First-principles data

L12 PtNi3, Sc dopant on a Ni site (ScNi), substitution level 1/24
functional: PET-OMat-S (machine-learned potential)
substitution energy: -1.79 eV

tetragonal TiAu3Zn2(110) [P4/mmm, #123], thickness t = 4.3 Å
functional: PBEsol+DMFT
calculated band gap: 0.00 eV

ZrB12 [Fm-3m], (001) surface, 7.4 Å film
functional: MVS
work function: 5.62 eV

Pd4Au5, (100) film, about 8 Å thick ({110} on the underlying cubic axes), with Cu for the outermost Au
functional: HSE12s+SOC
density of states within about 0.2 eV of the Fermi level: 0.362 states/eV per atom

tetragonal ZnPb4Se4Te [I4mm, #107]
functional: PET-OMAD-S (machine-learned potential)
volume: 27.9 Å³/atom

ScZr2InN [P4/mmm]
functional: OFR2
density of states within about 0.4 eV of the Fermi level: 0.668 states/eV per atom

tetragonal RbK2ReO4 [I-4, #82]
functional: MACE-MPA-0 (machine-learned potential)
elastic constant C44: 7.30 GPa
Poisson's ratio (Hill average): 0.327
longitudinal speed of sound in a polycrystal: 3.149 km/s
transverse speed of sound in a polycrystal: 1.597 km/s
elastic Debye temperature: 195.3 K

InGaAs2, (110)-oriented slab, approx. thickness 8 Å, Sb instead of the outermost As
functional: DFT-r2SCAN
electron affinity: 3.79 eV

orthorhombic K2PdF3Cl [Amm2, #38], Ag dopant on a Pd site (AgPd), substitution level 1/4
functional: DFT-PBEsol
substitution energy: 0.65 eV

Sn2SSeTe2 [C2/m], neutral Se-on-Sn antisite (next to 2 S, 2 Se and 2 Te), 36-atom cell
functional: DFT-r2SCAN
density of states within about 0.4 eV of the Fermi level: 0.216 states/eV per atom

trigonal Cd8S3Se5 [P3m1, #156], neutral Cd vacancy defect (VCd) (site 5 of 8), relative to the pure elements, supercell of 48 atoms
functional: r2SCAN+D3(BJ)-ATM
remark: doubtful: it includes the strain energy of another functional's geometry
formation energy: 4.05 eV

monoclinic Mo2SeTe3 [Cm, #8], 2D sheet, 3 monolayers
functional: HISS
remark: doubtful
electron affinity: 4.61 eV

tetragonal Hg5S2Se2Te(100) [I-4m2, #119], thickness t = 6.5 Å
functional: DFT-PBEsol
electron affinity: 4.61 eV

Sb2STe2 [Cm], Br substituting for S (3-fold site), 1 in 6
functional: DFT (LDA)
remark: doubtful
net spin moment of the cell: 0.000 μB
largest spin moment on one atom: 0.000 μB

rhombohedral FeCu2Al4(0001) [R-3m, #166], thickness t = 13.2 Å
functional: DFT-PBEsol
work function: 4.30 eV

orthorhombic BaSrLa2V2O8 [Amm2, #38]
functional: DFT-HSE06
remark: doubtful: it includes the strain energy of another functional's geometry
energy of mixing from SrLaVO4 and BaLaVO4 in the Cmcm structure: 3.365 meV/atom